[r²SCAN] Cu2Al2TeSeS2 in #1: alloy formation enthalpy from the P-4 parent compounds CuAlSeS and CuAlTeS = 5.907 meV atom⁻¹
[r²SCAN] LiO2 (001) in #61, 11.0 Å film: VBM depth below vacuum = 5.22 eV